PET-MAD-S 1.6 (machine-learned potential) predicts that Cd3Hg2ZnTe6 (space group Cm, No. 8) has an arithmetic mean of the Voigt and Reuss shear moduli of 13.94 GPa, a modulus of elasticity (Hill average) of 37.45 GPa, a ν_VRH of 0.343, a longitudinal sound speed in the polycrystalline material of 3.027 km s⁻¹, a shear sound speed (polycrystalline) of 1.479 km s⁻¹ and a Debye temperature from elastic constants of 152.6 K.
MACE-MPA-0 (machine-learned potential) gives YMnTiSn2 (space group I-4m2) an arithmetic mean of the Voigt and Reuss shear moduli of 25.35 GPa, a modulus of elasticity (Hill average) of 67.24 GPa, an elastic stiffness c11 of 75.90 GPa, an elastic stiffness c12 of 60.82 GPa, an elastic stiffness c13 of 47.18 GPa and an elastic stiffness c33 of 124.9 GPa.
MACE-MPA-0 (machine-learned potential) gives TiTaNb3 (space group Fmm2) an arithmetic mean of the Voigt and Reuss shear moduli of 16.09 GPa, a modulus of elasticity (Hill average) of 46.60 GPa, a ν_VRH of 0.448, a longitudinal sound speed in the polycrystalline material of 4.262 km s⁻¹, a shear sound speed (polycrystalline) of 1.312 km s⁻¹ and a Debye temperature from elastic constants of 169.7 K.
PBEsol gives MgBi2O6 (space group P-31m, No. 162) an arithmetic mean of the Voigt and Reuss shear moduli of 47.12 GPa, a modulus of elasticity (Hill average) of 122.8 GPa, an elastic stiffness c11 of 214.2 GPa, an elastic stiffness c12 of 114.5 GPa and an elastic stiffness c13 of 61.92 GPa.
EAM (force field) predicts that Ag3CuAl4 (space group Pmmm, No. 47) has an arithmetic mean of the Voigt and Reuss shear moduli of 35.07 GPa, a modulus of elasticity (Hill average) of 95.42 GPa, a ν_VRH of 0.361, a longitudinal sound speed in the polycrystalline material of 5.037 km s⁻¹, a shear sound speed (polycrystalline) of 2.352 km s⁻¹ and a Debye temperature from elastic constants of 311.5 K.
r2SCAN predicts that cubic perovskite cesium tin chloride has an arithmetic mean of the Voigt and Reuss shear moduli of 11.15 GPa, a modulus of elasticity (Hill average) of 29.26 GPa, an elastic stiffness c11 of 58.05 GPa, an elastic stiffness c12 of 9.95 GPa and an elastic stiffness c44 of 6.28 GPa.
PET-MAD-S 1.6 (machine-learned potential) predicts that GeSnSTe (space group P4/mmm, No. 123) has an arithmetic mean of the Voigt and Reuss shear moduli of 29.72 GPa, a modulus of elasticity (Hill average) of 74.85 GPa, an elastic stiffness c11 of 87.53 GPa, an elastic stiffness c12 of 55.85 GPa, an elastic stiffness c13 of 9.04 GPa and an elastic stiffness c33 of 143.4 GPa.
SevenNet-0 (machine-learned potential) predicts that Ta3Ag (space group Pm-3n, No. 223) has an arithmetic mean of the Voigt and Reuss shear moduli of 36.53 GPa, a modulus of elasticity (Hill average) of 102.3 GPa, an elastic stiffness c11 of 246.6 GPa, an elastic stiffness c12 of 133.3 GPa, an elastic stiffness c44 of 27.03 GPa and a ν_VRH of 0.400.
PET-OMat-S (machine-learned potential) gives Cu7Pd2 (space group P-31m) an arithmetic mean of the Voigt and Reuss shear moduli of 50.37 GPa, a modulus of elasticity (Hill average) of 135.8 GPa, an elastic stiffness c11 of 228.1 GPa, an elastic stiffness c12 of 115.7 GPa, an elastic stiffness c13 of 99.96 GPa and an elastic stiffness c33 of 252.5 GPa.
MACE-MPA-0 (machine-learned potential) predicts that PbZnTe2 (space group P4/mmm) has an arithmetic mean of the Voigt and Reuss shear moduli of 17.25 GPa, a modulus of elasticity (Hill average) of 45.23 GPa, an elastic stiffness c11 of 62.93 GPa, an elastic stiffness c12 of 35.82 GPa, an elastic stiffness c13 of 23.04 GPa and an elastic stiffness c33 of 68.85 GPa.
MACE-MPA-0 (machine-learned potential) predicts that Mn2FeCo4Ni5 (space group Pmm2) has an arithmetic mean of the Voigt and Reuss shear moduli of 96.52 GPa, a modulus of elasticity (Hill average) of 245.5 GPa, a ν_VRH of 0.272, a longitudinal sound speed in the polycrystalline material of 6.024 km s⁻¹, a shear sound speed (polycrystalline) of 3.374 km s⁻¹ and a Debye temperature from elastic constants of 497.6 K.
PET-OMat-S (machine-learned potential) predicts that Mg2GdLi (space group I4/mmm, No. 139) (remark: doubtful) has an arithmetic mean of the Voigt and Reuss shear moduli of 9.62 GPa, a modulus of elasticity (Hill average) of 25.87 GPa, a highest Γ-point phonon frequency of the simulation cell of 254.9 cm⁻¹, a ν_VRH of 0.345, a longitudinal sound speed in the polycrystalline material of 3.393 km s⁻¹ and a shear sound speed (polycrystalline) of 1.652 km s⁻¹.
EAM (force field) predicts that Ti2MoCo6Ni3 (space group R3m, No. 160) has an arithmetic mean of the Voigt and Reuss shear moduli of 37.05 GPa, a modulus of elasticity (Hill average) of 102.4 GPa, an elastic stiffness c11 of 198.2 GPa, an elastic stiffness c12 of 151.1 GPa, an elastic stiffness c13 of 85.33 GPa and an elastic stiffness c33 of 265.6 GPa.
PET-OMat-S (machine-learned potential) predicts that Na3GaI4 (space group I4/mmm, No. 139) has an arithmetic mean of the Voigt and Reuss shear moduli of 8.34 GPa, a modulus of elasticity (Hill average) of 21.26 GPa, an elastic stiffness c11 of 32.75 GPa, an elastic stiffness c12 of 6.85 GPa, an elastic stiffness c13 of 7.32 GPa and an elastic stiffness c33 of 32.91 GPa.
MACE-MPA-0 (machine-learned potential) gives Rb6O2ClBr (space group Cmmm, No. 65) an arithmetic mean of the Voigt and Reuss shear moduli of 9.56 GPa, a modulus of elasticity (Hill average) of 24.50 GPa, a ν_VRH of 0.281, a longitudinal sound speed in the polycrystalline material of 3.086 km s⁻¹, a shear sound speed (polycrystalline) of 1.704 km s⁻¹ and a Debye temperature from elastic constants of 175.8 K.
MACE-MPA-0 (machine-learned potential) predicts that In5N3As2 (space group R3m, No. 160) has an arithmetic mean of the Voigt and Reuss shear moduli of 25.63 GPa, a modulus of elasticity (Hill average) of 69.00 GPa, an elastic stiffness c11 of 111.2 GPa, an elastic stiffness c12 of 50.72 GPa, an elastic stiffness c13 of 53.18 GPa and an elastic stiffness c33 of 141.1 GPa.